Computed values

Task: estimate the OFR2 result for a neutral N vacancy (site 4 of 5) in In2B3N5 (Cm) (30-atom cell, from the pure elements) (remark: doubtful: it includes the strain energy of another functional's geometry).
Answer: formation enthalpy 0.97 eV

Task: estimate the HSE06+D3(BJ) result for the neutral $\mathrm{V_{Se}}$ defect (site 2 of 6) in ScSb$_{3}$Se$_{6}$ (P1) (30-atom cell, from the pure elements) (remark: doubtful: it includes the strain energy of another functional's geometry).
Answer: formation enthalpy 2.42 eV